First-principles data

PET-OMAD-S (machine-learned potential) run on GaAlAsSb (space group P3m1), on the lattice of GaAlPSb finished: elastic stiffness coefficient c44 = 24.55 GPa, polycrystalline Poisson's ratio ν (Hill average) = 0.320, longitudinal wave velocity of the polycrystalline aggregate = 4.727 km s⁻¹, polycrystalline shear wave velocity = 2.435 km s⁻¹, Debye temperature derived from elastic moduli = 279.9 K
PET-OMat-S (machine-learned potential) run on Ir2CoPdSi2 (space group P3m1) finished: elastic stiffness coefficient c44 = 72.46 GPa, polycrystalline Poisson's ratio ν (Hill average) = 0.373, longitudinal wave velocity of the polycrystalline aggregate = 4.849 km s⁻¹, polycrystalline shear wave velocity = 2.180 km s⁻¹, Debye temperature derived from elastic moduli = 307.9 K
PET-OMat-S (machine-learned potential) run on Al7P2As3Sb2 (space group R3m) finished: elastic stiffness coefficient c44 = 31.79 GPa, polycrystalline Poisson's ratio ν (Hill average) = 0.261, HV (empirical estimate) = 5.391 GPa, longitudinal wave velocity of the polycrystalline aggregate = 5.633 km s⁻¹, polycrystalline shear wave velocity = 3.202 km s⁻¹, Debye temperature derived from elastic moduli = 364.9 K
PET-MAD-S 1.6 (machine-learned potential) run on Hg₃Zn₅S₇Se (space group P3m1) finished: elastic stiffness coefficient c44 = 19.61 GPa, polycrystalline Poisson's ratio ν (Hill average) = 0.340, longitudinal wave velocity of the polycrystalline aggregate = 4.074 km s⁻¹, polycrystalline shear wave velocity = 2.007 km s⁻¹, Debye temperature derived from elastic moduli = 238.5 K
PET-OMat-S (machine-learned potential) run on AgCu8In3 (space group R3m) finished: elastic stiffness coefficient c44 = 36.92 GPa, polycrystalline Poisson's ratio ν (Hill average) = 0.330, longitudinal wave velocity of the polycrystalline aggregate = 4.188 km s⁻¹, polycrystalline shear wave velocity = 2.112 km s⁻¹, Debye temperature derived from elastic moduli = 286.9 K
MACE-MPA-0 (machine-learned potential) run on Ca₃GeSe₄ (space group P4/mmm) finished: elastic stiffness coefficient c44 = 23.19 GPa, polycrystalline Poisson's ratio ν (Hill average) = 0.239, longitudinal wave velocity of the polycrystalline aggregate = 4.775 km s⁻¹, polycrystalline shear wave velocity = 2.798 km s⁻¹, Debye temperature derived from elastic moduli = 312.4 K
SevenNet-l3i5+D3(BJ) (machine-learned potential) run on ScLaAl₂O₆ (space group P-3m1) finished: elastic stiffness coefficient c44 = 117.0 GPa, polycrystalline Poisson's ratio ν (Hill average) = 0.326, longitudinal wave velocity of the polycrystalline aggregate = 7.266 km s⁻¹, polycrystalline shear wave velocity = 3.691 km s⁻¹, Debye temperature derived from elastic moduli = 541.3 K
DFT-PBEsol run on NaCuSe (space group P63/mmc) finished: elastic stiffness coefficient c44 = 13.86 GPa, polycrystalline Poisson's ratio ν (Hill average) = 0.276, longitudinal wave velocity of the polycrystalline aggregate = 3.995 km s⁻¹, polycrystalline shear wave velocity = 2.222 km s⁻¹, Debye temperature derived from elastic moduli = 272.4 K